Calculated properties

DFT-r2SCAN gives ZnO(0001) contacted by LaNi₅ an interface energy of -0.07 J/m².